Computed values

pre-reactive complex in the gas-phase reaction of GaF3 with HN(CH3)2 forming Ga(N(CH3)2)F2 and HF, singlet by ωB97X-D3(BJ) -> H-F distance (bond that the reaction forms) 3.05 Å, H-F Mayer bond order (bond that the reaction forms) 0.00
the transition state of the gas-phase protolysis NbClF4 + HCl → NbCl2F3 + HF, singlet path by ωB97X-D3(BJ) -> H-F distance (forming bond) 1.19 Å, H-F Mayer bond order (forming bond) 0.40
product complex (PC) for IrF6 + CH3CH2OH → Ir(CH3CH2O)F5 + HF (protolysis, gas phase), quartet by ωB97X-D3(BJ) -> H-F distance (bond that the reaction forms) 0.94 Å, H-F Mayer bond order (bond that the reaction forms) 0.92